Computed values

DFT-r2SCAN run on Li2CaHfF8 [I-4], (100) surface finished: surface energy γ = 0.64 J/m^2
r2SCAN+rVV10 run on orthorhombic Ca₃Ag₃Zn₈ [#71], (013)-oriented surface finished: surface energy γ = 1.16 J/m^2
r2SCAN+rVV10 run on rhombohedral ZnHfF₆ [#148] finished: density = 5.60 g cm⁻³, E_compound − E_competing phases = 31 meV/atom, cohesive energy Ec = 5.23 eV per atom
DFT-r2SCAN run on hexagonal Mg₃Au [#194] finished: density = 5.60 g cm⁻³, E_compound − E_competing phases = 19 meV/atom, cohesive energy Ec = 2.55 eV per atom, electronic DOS g(EF) = 0.27 per eV per atom
DFT-r2SCAN run on monoclinic Sm₂W₂C₃ [#12] finished: mean atomic volume = 15.4 Å^3/atom
r2SCAN+D4 run on Sb3S2 [C2/m] finished: net magnetic moment μ = 0.00 Bohr magnetons per atom
DFT-r2SCAN run on cubic GaAl₃₁N₃₂ [#215] finished: density = 3.36 g cm⁻³, E_compound − E_competing phases = 24 meV/atom, cohesive energy Ec = 5.76 eV per atom
the study of doping limits (r2SCAN, against HSE06's band edges) run on rhombohedral Sm₂(CN₂)₃ [#167] finished: n-type doping limit below the conduction band minimum = 0.47 eV, p-type pinning level E_pin − E_VBM = 2.14 eV
DFT-r2SCAN run on hexagonal LaHSiO₃ [#190] finished: mean atomic volume = 12.9 Å^3/atom
DFT-r2SCAN run on triclinic Sr₄TiN₄ [#2], (110)-oriented surface finished: surface energy γ = 0.84 J/m^2
DFT-r2SCAN run on CoNi7Si8 [P-1], (010) surface, no spin finished: surface energy γ = 2.01 J/m^2
DFT-r2SCAN run on monoclinic Pd₃Au₂ [#12] finished: average vacancy-set energy = 1.13 eV
DFT-r2SCAN run on cubic ReCo₇Pd₂₄ [#221] finished: max. atomic moment = 2.43 Bohr magnetons, magnetization = 0.59 T, modulus of the electron spin polarization P(EF) = 44 %, energy of the lowest non-ferromagnetic order relative to the ferromagnetic state = 6 meV per magnetic atom
DFT-HSE06 run on ZrGeO4 [I41/a] finished: smallest HSE06 direct gap between the first and second conduction bands near the band edge (up to 5 eV) = 0.42 eV
r2SCAN+rVV10 run on tetragonal ScHfSb [#139] finished: computed band gap Eg = 0.00 eV
DD-r2SCANH with spin-orbit coupling run on monoclinic LaIn₃S₆ [#11] finished: energy by which the lowest direct gap exceeds the band gap with the DD-r2SCANH functional = 0.04 eV
DFT-r2SCAN run on monoclinic PbCu₂O₂ [#15] finished: density = 8.09 g cm⁻³, E_compound − E_competing phases = 15 meV/atom, cohesive energy Ec = 4.05 eV per atom
DFT-r2SCAN run on tetragonal TiRh₄Be₃ [#123] finished: net magnetic moment μ = 0.00 Bohr magnetons per atom
DFT-r2SCAN run on rhombohedral Zr₃TaN₄ [#166], (011̄8)-oriented surface finished: vacuum work function = 2.38 eV
DFT-r2SCAN run on orthorhombic Rh₃B [#63], (010)-oriented surface finished: surface energy γ = 2.05 J/m^2
DFT-r2SCAN run on MgTi3N [Pm-3m], neutral N vacancy, N-rich finished: E_f = 4.82 eV
GW (G0W0@r2SCAN) run on triclinic BiO(CH₄N₂)(CH₄PO₃N₂)(CH₅PO₃N₂)₂(OH)₂ [#1], start: r²SCAN finished: computed band gap Eg = 5.13 eV
learned potential, on a structure that it relaxed and DFT didn't run on orthorhombic MnFeP₂ [#26], (110)-oriented surface, slab: large finished: machine-learning force field (MLFF) adsorption energy ΔE_ads of O at a geometry relaxed only with the MLFF = 0.377 eV
DFT-r2SCAN run on wurtzite-derived Mg₂SbN₃ finished: density = 4.35 g cm⁻³, cohesive energy Ec = 3.92 eV per atom
DFT-r2SCAN run on TiNb6Mo3 [P21/m] finished: ΔEf = -0.07 eV per atom
DFT-r2SCAN run on tetragonal NpGaGe₂ [#123] finished: computed band gap Eg = 0.00 eV
DFT-r2SCAN run on monoclinic Ca₂Zr₃O₈ [#12], neutral Va_Zr finished: M_tot(with vacancy) − M_tot(pristine) = 0.00 Bohr magnetons
r2SCAN+rVV10 run on orthorhombic BaPbOTe [#62] finished: shear modulus of elasticity = 21 GPa, Young's modulus of elasticity = 51 GPa
DFT-PBEsol run on Ti3Ir3Al2 [R3m], (10-11) surface finished: surface energy γ = 2.25 J/m^2
DD-r2SCANH with spin-orbit coupling run on K2TeSe2 [Cmc21] finished: computed band gap Eg = 1.43 eV
DFT-HSE06 run on orthorhombic GdSeI [#59] finished: computed band gap Eg = 3.26 eV
DFT-r2SCAN run on tetragonal Pd₅ZnSe [#123] finished: mean atomic volume = 15.7 Å^3/atom